Simulation summary

crystal & space group & case & theory & remark & defect formation energy [eV] \\
\hline
NaBH$_{3}$ & P$\bar{1}$, no. 2 & point defect V$_\text{B}^{0}$, 60-atom simulation cell, with respect to the elemental phases & r2SCAN+D3(BJ)-ATM & doubtful: it includes the strain energy of another functional's geometry & 2.76 \\
TiFeSi & Pnma, no. 62 & point defect V$_\text{Fe}^{0}$, 24-atom simulation cell, with respect to the elemental phases & LDA & doubtful: it includes the strain energy of another functional's geometry & 2.38 \\
ScIn2AlN4 & R-3m & neutral O interstitial, 32-atom cell, from the pure elements & PBEsol & - & 0.42 \\
PtNi$_{2}$Cu$_{3}$Al$_{6}$ & P4mm, no. 99 & point defect V$_\text{Al}^{0}$ (site 1 of 6), 48-atom simulation cell, with respect to the elemental phases & HSE06 & doubtful: it includes the strain energy of another functional's geometry & 1.98 \\